Q: What does r²SCAN+rVV10 give for charge-compensated Sr-doped tetragonal ZrO2 (P42/nmc) with Sr on 3.12% of cation sites and vacancies on 1.56% of O sites (epitaxially strained to the (111) plane of the polar phase at -3% biaxial strain, in its own lowest-energy orientation, single Zr31SrO63 SQS) (remark: this method missed its lab check; the tetragonal cell is distorted, and is tetragonal only on average)?
A: The energy difference from the polar Pca2_1 film, E − E_film(Pca2_1) is -41.7 meV per formula unit.

Q: What does r²SCAN+rVV10 give for Pbcn HfO2 (coherent with the (001) plane of the polar phase at -1% biaxial strain, in its own most stable orientation) (remark: not checked against measurements)?
A: The energy difference from the polar Pca2_1 film, E − E_film(Pca2_1) is 58.6 meV per formula unit.

Task: estimate the r²SCAN result for P21/c Hf0.5Zr0.5O2 with 6.25% of the cations replaced by Gd, charge-balanced by O vacancies at 1.56% site concentration (epitaxially strained to the (111) plane of the polar phase at +2% biaxial strain, in its own lowest-energy orientation, single Hf15Zr15Gd2O63 SQS) (remark: not checked against measurements).
Answer: energy difference from the polar Pca2_1 film, E − E_film(Pca2_1) -1.9 meV per formula unit

Task: estimate the GGA-PBEsol result for the antipolar Pbca phase of HfO2 with Ba substituted on 3.12% of the cation sites and 1.56% of the O sites vacant for charge compensation (epitaxially strained to the (111) plane of the polar phase at 0% biaxial strain, in its own lowest-energy orientation, single Hf31BaO63 SQS) (remark: not checked against measurements).
Answer: energy difference from the polar Pca2_1 film, E − E_film(Pca2_1) -16.4 meV per formula unit

Q: What does r²SCAN+rVV10 give for antipolar o-ZrO2 (Pbca) with Ce substituted at 6.25% of the cation sites (epitaxially strained to the (111) plane of the polar phase at -3% biaxial strain, in its own lowest-energy orientation, single Zr30Ce2O64 SQS) (remark: not checked against measurements)?
A: The energy difference from the polar Pca2_1 film, E − E_film(Pca2_1) is -13.1 meV per formula unit.

Task: estimate the HSE06 on r²SCAN+rVV10 geometries result for the antipolar Pbca phase of HfO2 with Al substituted on 6.25% of the cation sites and 1.56% of the O sites vacant for charge compensation (epitaxially strained to the (111) plane of the polar phase at +1% biaxial strain, in its own lowest-energy orientation, single Hf30Al2O63 SQS) (remark: not checked against measurements).
Answer: energy difference from the polar Pca2_1 film, E − E_film(Pca2_1) 10.2 meV per formula unit

Task: estimate the GGA-PBEsol result for monoclinic (P21/c) HfO2 with Ca on 3.12% of the cation sites and compensating vacancies on 1.56% of the O sites (clamped to the polar phase's (001) plane at -1% biaxial strain, in its own lowest orientation, one quasi-random Hf31CaO63 cell) (remark: not checked against measurements).
Answer: energy difference from the polar Pca2_1 film, E − E_film(Pca2_1) -43.7 meV per formula unit

Q: What does HSE06 on r²SCAN+rVV10 geometries give for Ti-substituted ZrO2 (monoclinic, P21/c) with a Ti cation fraction of 6.25% (epitaxially strained to the (111) plane of the polar phase at -1% biaxial strain, in its own lowest-energy orientation, single Zr30Ti2O64 SQS) (remark: not checked against measurements; the monoclinic phase is strongly distorted)?
A: The energy difference from the polar Pca2_1 film, E − E_film(Pca2_1) is -18.0 meV per formula unit.

Q: What does LDA give for antipolar o-ZrO2 (Pbca) with Si substituted at 6.25% of the cation sites (epitaxially strained to the (001) plane of the polar phase at -2% biaxial strain, in its own lowest-energy orientation, single Zr30Si2O64 SQS) (remark: not checked against measurements)?
A: The energy difference from the polar Pca2_1 film, E − E_film(Pca2_1) is -1.3 meV per formula unit.

Q: What does r²SCAN give for (Y, Nb) co-doped monoclinic ZrO2 (P21/c) with 6.25% Y and 6.25% Nb on the cation sites (epitaxially strained to the (001) plane of the polar phase at 0% biaxial strain, in its own lowest-energy orientation, single Zr28Y2Nb2O64 SQS) (remark: not checked against measurements)?
A: The energy difference from the polar Pca2_1 film, E − E_film(Pca2_1) is -36.6 meV per formula unit.

Q: What does LDA give for the antipolar Pbca phase of ZrO2 with Ba substituted on 3.12% of the cation sites and 1.56% of the O sites vacant for charge compensation (epitaxially strained to the (111) plane of the polar phase at -1% biaxial strain, in its own lowest-energy orientation, single Zr31BaO63 SQS) (remark: not checked against measurements)?
A: The energy difference from the polar Pca2_1 film, E − E_film(Pca2_1) is -18.5 meV per formula unit.

Q: What does LDA give for P21/c ZrO2 with 3.12% of the cations replaced by Mg, charge-balanced by O vacancies at 1.56% site concentration (epitaxially strained to the (111) plane of the polar phase at +3% biaxial strain, in its own lowest-energy orientation, single Zr31MgO63 SQS) (remark: not checked against measurements; the polar phase is strongly distorted)?
A: The energy difference from the polar Pca2_1 film, E − E_film(Pca2_1) is -42.9 meV per formula unit.

Q: What does r²SCAN+rVV10 give for P21/c HfO2 with 3.12% of the cations replaced by Sr, charge-balanced by O vacancies at 1.56% site concentration (epitaxially strained to the (001) plane of the polar phase at +1% biaxial strain, in its own lowest-energy orientation, single Hf31SrO63 SQS) (remark: not checked against measurements)?
A: The energy difference from the polar Pca2_1 film, E − E_film(Pca2_1) is -29.7 meV per formula unit.

Q: What does GGA-PBEsol give for Hf0.5Zr0.5O2, polar orthorhombic phase (Pca21) (epitaxially strained to the (111) plane of the polar phase at +1% biaxial strain, in its own lowest-energy orientation, single Hf16Zr16O64 SQS) (remark: not checked against measurements)?
A: The energy difference from the polar Pca2_1 film, E − E_film(Pca2_1) is 0.0 meV per formula unit.

Q: What does LDA give for Si-substituted HfO2 (monoclinic, P21/c) with a Si cation fraction of 6.25% (epitaxially strained to the (111) plane of the polar phase at -1% biaxial strain, in its own lowest-energy orientation, single Hf30Si2O64 SQS) (remark: not checked against measurements; the monoclinic phase is strongly distorted)?
A: The energy difference from the polar Pca2_1 film, E − E_film(Pca2_1) is 0.5 meV per formula unit.

Task: estimate the GGA-PBEsol result for ZrO2 in the tetragonal P42/nmc phase with 6.25% germanium substitution on the cation sublattice (epitaxially strained to the (001) plane of the polar phase at +2% biaxial strain, in its own lowest-energy orientation, single Zr30Ge2O64 SQS) (remark: the same calculation in r2SCAN+rVV10 missed its lab check; the tetragonal cell is distorted, and is tetragonal only on average).
Answer: energy difference from the polar Pca2_1 film, E − E_film(Pca2_1) -17.2 meV per formula unit

Task: estimate the r²SCAN+rVV10 result for antipolar orthorhombic (Pbca) Hf0.5Zr0.5O2 with Ca on 3.12% of the cation sites and compensating vacancies on 1.56% of the O sites (clamped to the polar phase's (111) plane at -1% biaxial strain, in its own lowest orientation, one quasi-random Zr16Hf15CaO63 cell) (remark: not checked against measurements).
Answer: energy difference from the polar Pca2_1 film, E − E_film(Pca2_1) -18.0 meV per formula unit

Task: estimate the r²SCAN result for P21/c Hf0.5Zr0.5O2 with 6.25% of the cations replaced by Y, charge-balanced by O vacancies at 1.56% site concentration (epitaxially strained to the (001) plane of the polar phase at +2% biaxial strain, in its own lowest-energy orientation, single Hf15Zr15Y2O63 SQS) (remark: not checked against measurements).
Answer: energy difference from the polar Pca2_1 film, E − E_film(Pca2_1) -77.5 meV per formula unit

Task: estimate the GGA-PBEsol result for the polar Pca2₁ phase of HfO2 with 6.25 cat.% Ce (epitaxially strained to the (111) plane of the polar phase at +1% biaxial strain, in its own lowest-energy orientation, single Hf30Ce2O64 SQS) (remark: not checked against measurements).
Answer: energy difference from the polar Pca2_1 film, E − E_film(Pca2_1) 0.0 meV per formula unit

Task: estimate the LDA result for Mg-substituted polar orthorhombic Hf0.5Zr0.5O2 with Mg on 3.12% of cation sites and 1.56% of the O sites vacant to compensate it (epitaxially strained to the (001) plane of the polar phase at 0% biaxial strain, in its own lowest-energy orientation, single Zr16Hf15MgO63 SQS) (remark: not checked against measurements).
Answer: energy difference from the polar Pca2_1 film, E − E_film(Pca2_1) 0.0 meV per formula unit

Task: estimate the HSE06 on r²SCAN+rVV10 geometries result for polar orthorhombic (Pca21) Hf0.5Zr0.5O2 with La on 6.25% of the cation sites and compensating vacancies on 1.56% of the O sites (clamped to the polar phase's (111) plane at -2% biaxial strain, in its own lowest orientation, one quasi-random Hf15Zr15La2O63 cell) (remark: not checked against measurements).
Answer: energy difference from the polar Pca2_1 film, E − E_film(Pca2_1) 0.0 meV per formula unit

Q: What does GGA-PBEsol give for Ge-substituted Hf0.5Zr0.5O2 (monoclinic, P21/c) with a Ge cation fraction of 6.25% (epitaxially strained to the (001) plane of the polar phase at -3% biaxial strain, in its own lowest-energy orientation, single Hf15Zr15Ge2O64 SQS) (remark: not checked against measurements)?
A: The energy difference from the polar Pca2_1 film, E − E_film(Pca2_1) is -58.2 meV per formula unit.

Task: estimate the r²SCAN+rVV10 result for antipolar o-Hf0.5Zr0.5O2 (Pbca) with Ti substituted at 6.25% of the cation sites (epitaxially strained to the (001) plane of the polar phase at +3% biaxial strain, in its own lowest-energy orientation, single Hf15Zr15Ti2O64 SQS) (remark: not checked against measurements).
Answer: energy difference from the polar Pca2_1 film, E − E_film(Pca2_1) -10.6 meV per formula unit

Q: What does GGA-PBEsol give for Ce-substituted Hf0.5Zr0.5O2 (monoclinic, P21/c) with a Ce cation fraction of 6.25% (epitaxially strained to the (001) plane of the polar phase at -3% biaxial strain, in its own lowest-energy orientation, single Hf15Zr15Ce2O64 SQS) (remark: not checked against measurements)?
A: The energy difference from the polar Pca2_1 film, E − E_film(Pca2_1) is -30.1 meV per formula unit.